crystal, symmetry, case, functional, remark, result
Al4ZnMgO8, P1, "Al-site Sn (site 4 of 4), 1/8 substitution", DFT (r2SCAN), doubtful, net spin moment of the cell 0.125 μB; largest spin moment on one atom 0.043 μB
ordered In0.8Al0.2P, Cm, "In-site Pb (site 2 of 4), 1/12 substitution", DFT (PBEsol), doubtful, net spin moment of the cell 0.247 μB; largest spin moment on one atom 0.030 μB
ZrNbCN, P4/mmm, "V substituting for Zr, 25% V", DFT (PBEsol), doubtful, net spin moment of the cell 0.010 μB; largest spin moment on one atom 0.008 μB
GeSi2N4, Pm, "neutral vacant Ge site (site 2 of 2), 28-site supercell", PBE+D3, -, net spin moment of the cell 3.999 μB; largest spin moment on one atom 0.357 μB
Al2B3N4P, Cm, "neutral vacant N site (next to 2 B), 30-site supercell", DFT (PBEsol), doubtful, net spin moment of the cell 0.373 μB; largest spin moment on one atom 0.030 μB
zinc-blende TiC, F-43m, "N substituting for C, 25% N", DFT (PBEsol), doubtful, net spin moment of the cell 0.053 μB; largest spin moment on one atom 0.007 μB
Ge3Si3N8, Pm, "In substituting for Ge (site 2 of 3), 1 in 6", DFT (PBEsol), "doubtful: the moment doesn't fit the electron count, so bands are partly filled on this k-mesh", net spin moment of the cell 0.676 μB; largest spin moment on one atom 0.163 μB
4H-Ag, P63/mmc, "substitutional Co (site 1 of 2), 1/36 substitution", DFT-LDA, -, net spin moment of the cell 1.466 μB; largest spin moment on one atom 1.442 μB
α-LiBO2, -, "O-site N (4-fold site), 1/16 substitution", SCAN, -, net spin moment of the cell 1 μB; largest spin moment on one atom 0.614 μB
defect chalcopyrite Ga2CdSe4, I-4, "Cd-site Tl, 1/5 substitution", TPSS, doubtful, net spin moment of the cell 0.925 μB
Ga2Al3P3As2, Cm, "neutral vacant Al site (next to 4 As), 30-site supercell", PW91, doubtful, net spin moment of the cell 0.000 μB; largest spin moment on one atom 0.000 μB
GaInCu2O4, P-3m1, "In-site Pb, 1/4 substitution", DFT (PBEsol), doubtful, net spin moment of the cell 0.110 μB; largest spin moment on one atom 0.020 μB
HfTiO4, P-421m, "neutral F interstitial, 24-atom cell", LDA+U, doubtful, net spin moment of the cell 0.001 μB; largest spin moment on one atom 0.000 μB
zinc-blende CdSe, F-43m, "Mn substituting for Cd, 25% Mn", DFT (PBEsol), -, net spin moment of the cell 5 μB; largest spin moment on one atom 4.205 μB
MoWO6, P4mm, "neutral O vacancy (next to 1 W), 32-atom cell", DFT (PBEsol), doubtful, net spin moment of the cell 0.211 μB; largest spin moment on one atom 0.028 μB
WMoS3Se, P3m1, "neutral vacant Mo site (next to 6 S), 36-site supercell", r2SCAN+D3(BJ), "doubtful: the moment doesn't fit the electron count, so bands are partly filled on this k-mesh", net spin moment of the cell 1.362 μB; largest spin moment on one atom 0.153 μB
GeSb2Te4, -, "neutral vacant Ge site in a sheet, 28-site supercell", DFT (PBEsol), doubtful, net spin moment of the cell 0.198 μB; largest spin moment on one atom 0.024 μB
defect chalcopyrite CdAl2Se4, I-4, "neutral Al vacancy (site 1 of 2), 35-atom cell", DFT (PBEsol), -, net spin moment of the cell 1 μB; largest spin moment on one atom 0.195 μB
HgMgSeTe, R3m, "Te-site Sb (next to 3 Hg and 1 Mg), 1/8 substitution", DFT (r2SCAN), "doubtful: the moment doesn't fit the electron count, so bands are partly filled on this k-mesh", net spin moment of the cell 0.557 μB; largest spin moment on one atom 0.100 μB
corderoite (Hg3S2Cl2), I213, "Se substituting for Cl, 12.5% Se", DFT-LDA, -, net spin moment of the cell 0.998 μB; largest spin moment on one atom 0.405 μB
TaNbO5, Pmc21, "neutral Ta vacancy, 28-atom cell", MS2, -, net spin moment of the cell 5 μB; largest spin moment on one atom 1.259 μB
Cs2S3, Cmc21, "S-site As (7-fold site), 16.7% As doping", TASK, -, net spin moment of the cell 1 μB; largest spin moment on one atom 0.268 μB
Mg2GeSiN4, P21, "neutral Mg vacancy (site 2 of 2), 32-atom cell", DFT (PBEsol), -, net spin moment of the cell 2 μB; largest spin moment on one atom 0.259 μB
SnGe3Si2N8, Pm, "neutral N vacancy (site 4 of 8), 28-atom cell", DFT-LDA, doubtful, net spin moment of the cell 0.161 μB; largest spin moment on one atom 0.017 μB